{"formula": "PbCd5Te5S", "sg": "R3", "xc": "PET-OMAD-S (machine-learned potential)", "bulk modulus [GPa]": 36}
{"formula": "anti-CdI2-type ditantalum carbide", "case": "(11-20) biaxial strain, ε = -0.8%", "xc": "DFT-HSE06", "calculated band gap [eV]": 0.0, "observed": "unstrained Ta2C (P-3m1): band gap 0 eV (a metal, no gap)"}
{"formula": "XeF2 (xenon(II) fluoride)", "sg": "I4/mmm", "xc": "DFT (LDA)", "lowest optical phonon at the zone centre (negative if imaginary) [cm⁻¹]": 138.3}
{"formula": "scandium silver selenide (Sc5AgSe8)", "sg": "F-43m", "xc": "DFT (LDA)", "hole mass (harmonic mean over directions) [m_e]": 0.598}
{"formula": "MgBeGe2As4", "sg": "I-4", "xc": "DFT-r2SCAN", "bulk modulus [GPa]": 68}
{"formula": "Au-Cu-Zn compound AuCu2Zn", "sg": "P4/mmm", "xc": "DFT-HSE06", "elastic constant C13 [GPa]": 111.6, "elastic constant C33 [GPa]": 155.6, "elastic constant C44 [GPa]": 65.08, "Poisson's ratio (Hill average)": 0.348, "longitudinal speed of sound in a polycrystal [km/s]": 3.990, "transverse speed of sound in a polycrystal [km/s]": 1.925}
{"formula": "Pb2SeBr2", "sg": "R-3m", "xc": "r2SCAN+rVV10", "lattice constant a [Å]": 4.362, "lattice constant c [Å]": 29.62, "density [g/cm³]": 6.668, "mean distance to the nearest neighbour [Å]": 3.045}
{"formula": "GaAl3N2As2", "sg": "P3m1", "case": "on the lattice of GaAl3N2P2", "xc": "DFT-r2SCAN", "density of states within about 0.2 eV of the Fermi level [states/eV per atom]": 0.065}
{"formula": "Ga6PNSb4", "sg": "C222", "xc": "DFT-PBEsol", "volume [Å³ per atom]": 24}
{"formula": "cobalt palladium germanide (CoPdGe4)", "sg": "R-3m", "case": "(0001) biaxial strain, ε = -1%", "xc": "r2SCAN+rVV10", "density of states within about 0.2 eV of the Fermi level [states/eV per atom]": 0.322, "energy relative to the unstrained cell [meV/atom]": 0.686, "mean in-plane stress, positive in tension [GPa]": -0.092}
{"formula": "MgZnGeSe4", "sg": "I-4", "xc": "DFT-r2SCAN", "mean electronic relative permittivity": 6.217, "long-wavelength refractive index (mean over directions)": 2.493}
{"formula": "AlB2", "sg": "P6/mmm", "xc": "DFT-r2SCAN", "lowest optical phonon at the zone centre (negative if imaginary) [cm⁻¹]": 302.0}
{"formula": "cinnabar (mercury(II) sulfide)", "sg": "P3221", "case": "+3% equibiaxial strain in (0001), other strain components zero", "xc": "rev-vdW-DF2", "remark": "doubtful: two programs disagree under rev-vdW-DF2", "calculated smallest direct gap [eV]": 1.551, "observed": "unstrained HgS (cinnabar (alpha), P3121): band gap 2.1 eV (direct)"}
{"formula": "GaB2P3", "sg": "P3m1", "case": "(0001) biaxial strain, ε = +1.6%", "xc": "DFT-PBEsol", "volume [Å³ per atom]": 15}
{"formula": "barium silver arsenide (Ba2AgAs)", "sg": "R-3m", "case": "in the unit cell of Ba2AgP", "xc": "B1WC", "calculated band gap [eV]": 1.2}
{"formula": "strontium silver copper germanide (SrAgCuGe2)", "sg": "I-4m2", "xc": "DFT-PBEsol", "volume [Å³ per atom]": 19}